Simulation summary

Crystal	Space group	System	Theory	Remark	Result
orthorhombic Ga2AlPBi2	Imm2, orthorhombic	-	r2SCAN	without LO-TO splitting	maximum zone-center phonon frequency (no LO-TO splitting) 353 cm⁻¹
Sc2PBi	P63/mmc	at 2 GPa	HSE06	-	average volume per atom 22.0 Å3/atom
monoclinic CaAuO2	C2/m, monoclinic	same cell size and shape as SrAuO2	HSE06	-	calculated VBM–CBM gap 2.55 eV
rhombohedral BSiSbN4	R3, rhombohedral	-	HSE06	-	conduction-band effective mass 0.64 mₑ